Task: estimate the rev-vdW-DF2 result for the reaction Mo((CH3)3CNH)N* → Mo((CH3)3CN)N* + H* on Mo/N-terminated β-Mo2N(001).
Answer: TS N···H distance (bond cleavage) 1.45 Å, magnitude of the imaginary frequency at the transition state in the rigid-slab approximation 1269 cm^-1, net adsorbate charge at the transition state from Bader analysis -0.99 e and zero-point energy correction to the forward activation energy -0.18 eV

Task: estimate the rev-vdW-DF2 result for the reaction NH3* + Br* → NH2* + HBr* on Mo(110) precovered with 6.2 Br per nm² (1.12 nm² cell) (remark: the barrier may be too high, as the path starts above the reactants' lowest state).
Answer: TS N···H distance (bond cleavage) 1.31 Å, r(H···Br) of the newly forming bond in the transition structure 1.72 Å, magnitude of the imaginary frequency at the transition state in the rigid-slab approximation 613 cm^-1, net adsorbate charge at the transition state from Bader analysis -0.59 e and zero-point energy correction to the forward activation energy -0.18 eV

Q: What does rev-vdW-DF2 give for the reaction Ti(CH3CH(CH3)O)(NH3)* → Ti(CH3CH(CH3)OH)(NH2)* on N/Ti-terminated TiN(100) (remark: a reactant or product has no intact minimum)?
A: The TS N···H distance (bond cleavage) is 1.39 Å, the r(O···H) of the newly forming bond in the transition structure is 1.19 Å, the magnitude of the imaginary frequency at the transition state in the rigid-slab approximation is 1057 cm^-1, the net adsorbate charge at the transition state from Bader analysis is 0.35 e and the zero-point energy correction to the forward activation energy is -0.10 eV.

Q: What does rev-vdW-DF2 give for the surface reaction CNH2_ads → CNH_ads + H_ads on single-crystal Ru(10-15)?
A: The TS N···H distance (bond cleavage) is 1.42 Å, the magnitude of the imaginary frequency at the transition state in the rigid-slab approximation is 1235 cm^-1, the net adsorbate charge at the transition state from Bader analysis is -0.64 e and the zero-point energy correction to the forward activation energy is -0.18 eV.

Task: estimate the rev-vdW-DF2 result for the reaction Ta(N(CH3)2)4(NH)* → Ta(HN(CH3)2)(N(CH3)2)3N* on N-terminated ε-TaN(10-11).
Answer: TS N···H distance (bond cleavage) 1.22 Å, r(N···H) of the newly forming bond in the transition structure 1.39 Å, magnitude of the imaginary frequency at the transition state in the rigid-slab approximation 1120 cm^-1, net adsorbate charge at the transition state from Bader analysis -0.71 e and zero-point energy correction to the forward activation energy -0.11 eV